[optB88-vdW] TiRuTe (F-43m), As substituting for Te, 1 in 8: calculated largest energy gap near the Fermi level = 0.779 eV, calculated gap between the highest occupied and lowest unoccupied levels = 0.000 eV